Simulation summary

Compound; Space group; Functional; Density-of-states mass m_d* for holes [m₀]; Effective DOS N_v (T = 300 K) [per cm³]; Energy separation between the two highest valence bands [eV]
InSb2Se4Br; C2/m; r2SCAN+rVV10; 1.2; 3.4e+19; 0.08
RaSn2O2(OH)2; P21/m; r2SCAN+rVV10; 2.5; 1e+20; 0.51
Bi2AlS4Cl; C2/m; r2SCAN+rVV10; 1.0; 2.6e+19; 0.22
SbSe2; C2/m; r2SCAN+rVV10; 2.4; 9.5e+19; 0.18